ScTi2 (space group P6/mmm) was studied in r²SCAN, where its shear modulus equals 53 GPa and its Young's modulus equals 130 GPa.